zinc blende cadmium telluride (F-43m, No. 216), Cl–In complex (Cl_{Te}–In_{Cd}), charge 0, atom: Cl with 3 Cd at 2.75 to 2.76 Å and 1 In at 3.31 Å, part of the defect / r2SCAN ΔSCF (remark: such values missed their lab check, which had only other elements) / Cl 2p BE shift referenced to the chlorine-on-tellurium defect with charge +1: -0.56 eV / Cl 2p initial-state CLS vs. Cl_Te (q = +1): -0.55 eV / final-state component of the Cl 2p CLS (vs. Cl_Te with q = +1): -0.01 eV